Simulation summary

* P6₃mc phase of GaN with 2.08% of its gallium atoms replaced by silicon (9.2×10²⁰ cm⁻³), non-SOC calculation, ordered array of neutral impurities, host at its undoped r2SCAN lattice constants: TASK on r2SCAN geometries (remark: the same calculation in HSE06 missed its lab check) calculated change in the band gap (undoped host with as many electrons in jellium) -0.034 eV, rise of the absorption edge (undoped host with as many electrons in jellium) 1.285 eV, optical effective mass (undoped host with as many electrons in jellium) 0.405 m_e, unscreened plasma energy (undoped host with as many electrons in jellium) 1.76 eV
* O-site-doped ZnO (P63mc, [F]/([F]+[O]) = 2.78%, N_F = 1.2×10²¹ cm⁻³), non-SOC calculation, ordered array of neutral impurities, host at its undoped r2SCAN lattice constants: DFT-r2SCAN (remark: the same calculation in HSE06 missed its lab check) calculated change in the band gap (undoped host with as many electrons in jellium) -0.025 eV, rise of the absorption edge (undoped host with as many electrons in jellium) 1.335 eV, optical effective mass (undoped host with as many electrons in jellium) 0.469 m_e, unscreened plasma energy (undoped host with as many electrons in jellium) 1.86 eV